Simulation summary

With PBEsol+SOC, we obtain for Ir3WO8 [Immm] an average DOS within approximately ±0.4 eV of the Fermi level of 0.439 states/eV per atom and a maximum atom-resolved spin moment of 0.001 Bohr magnetons.
Calculations on CaZnGe [Cmcm] with DFT (r2SCAN) yield an average DOS within approximately ±0.4 eV of the Fermi level of 0.229 states/eV per atom and a max. Γ phonon freq. (computed cell) of 240.8 1/cm.
Calculations on Sn4SiGe5 [Cm] with DFT-PBEsol yield an average DOS within approximately ±0.4 eV of the Fermi level of 0.075 states/eV per atom, a max. Γ phonon freq. (computed cell) of 361.2 1/cm and a Sn2Si3–Sn2Ge3 mixing energy (C2/m endmembers as reference) of 5.071 meV/atom.
Calculations on In3N2 [C2/m] with optB86b-vdW yield an average DOS within approximately ±0.4 eV of the Fermi level of 0.168 states/eV per atom.
With DFT (LDA), we obtain for TaW2MoSi8 [Pmmm] an average DOS within approximately ±0.4 eV of the Fermi level of 0.219 states/eV per atom.
With rVV10, we obtain for Sr3Ca3Pt3Ag2Au [C2] (-1.2% biaxial strain in the (100) plane) an average DOS within approximately ±0.4 eV of the Fermi level of 0.412 states/eV per atom.
Calculations on TaRu3Si2 [P4/mmm] with LDA (VWN) yield an average DOS within approximately ±0.4 eV of the Fermi level of 0.532 states/eV per atom.
With LDA (VWN), we obtain for NbPt [P4/mmm] an average DOS within approximately ±0.4 eV of the Fermi level of 0.642 states/eV per atom.
With DFT (r2SCAN), we obtain for ditantalum hydride (Ta2H) [I41/amd] an average DOS within approximately ±0.4 eV of the Fermi level of 0.496 states/eV per atom.
With DFT (LDA), we obtain for Sr2Au2Sn [C2/m] an average DOS within approximately ±0.4 eV of the Fermi level of 0.360 states/eV per atom.
With DFT-PBEsol, we obtain for Mg3La3AlGa2Si3 [C2] an average DOS within approximately ±0.4 eV of the Fermi level of 0.389 states/eV per atom.
With hybrid DFT (HSE06), we obtain for CdAlSbO [Cm] an average DOS within approximately ±0.4 eV of the Fermi level of 0.117 states/eV per atom.